Formula	Symmetry	Case	Theory	Remark	Result
GaO	Pbca	neutral Ga vacancy, Ga-rich	DFT-r2SCAN	-	defect formation energy 5.71 eV
AuW2Ti	No. 131	(2 1 2) surface	DFT-r2SCAN	-	surface formation energy 2.55 J/m2
Rb3Ga5As14	P23	-	r2SCAN+rVV10	-	bulk modulus K 43 GPa
Sn6TiGa16NiO40	No. 1	(0 2 -1) surface, spin-restricted	DFT-r2SCAN	-	surface formation energy 1.03 J/m2
TiFe8O14	No. 146	-	r2SCAN+U	-	magnetic polarization J 0.16 T; energy gain of the FM state over the most stable alternative spin configuration -221 meV per magnetic atom
HgF2·H2O	No. 11	(0 0 1) surface	r2SCAN+rVV10	-	χ (semilocal DFT) 5.97 eV; ionization potential (semilocal DFT) 8.17 eV
Cr4LiN5	No. 166	-	DFT-r2SCAN	-	largest atomic magnetic moment 2.27 μ_B; magnetic polarization J 0.00 T; magnitude of the spin polarisation of the Fermi-level density of states 0.00 %; energy gain of the FM state over the most stable alternative spin configuration -68 meV per magnetic atom
ZrSiSb	P4/nmm	-	DFT-r2SCAN	-	magnetic moment 0.00 Bohr magnetons per atom
PdSrSe	No. 216	-	DFT-r2SCAN	-	magnetic moment 0.00 Bohr magnetons per atom
ZnCaF4	No. 88	-	DFT-r2SCAN	-	ΔH_f -3.40 eV atom⁻¹
Mg2Cu3Si	P63/mmc	(21-30) surface	DFT-r2SCAN	-	E_vac − E_F 4.05 eV
ScYO2	No. 166	-	DFT-r2SCAN	-	V/N 16.7 Å³/atom
tritantalum pentanitride	No. 63	(1 0 0) surface	r2SCAN+rVV10	-	surface formation energy 1.67 J/m2
Al4Hg	No. 63	(0 1 0) surface, differently terminated	DFT-r2SCAN	-	surface formation energy 0.29 J/m2
Zr5C4N	R-3m	(10-110) surface	DFT-r2SCAN	on (1 0 −1 10), N next to Zr, H to C and Zr	DFT-r2SCAN reaction barrier for NH3 dissociation from the adsorbed molecular precursor 0.81 eV; NH3 dissociation TS energy (r2SCAN) -0.08 eV
ordered Hg0.75Cd0.25Te	No. 215	tellurium monovacancy	a hydrogen-like model (on r2SCAN+rVV10's band mass)	a hydrogen-like estimate	distance of the deepest anion-vacancy transition level from the closest band edge in HSE06 0.01 eV; HSE06 donor ionization energy 0.00 eV